Calculated properties

1. Al5As3P2 (Imm2): DFT (PBEsol) hole mass (harmonic mean over directions) 0.395 m_e
2. MgZn2WN4 (I-42m): r2SCAN+rVV10+SOC hole mass (harmonic mean over directions) 0.895 m_e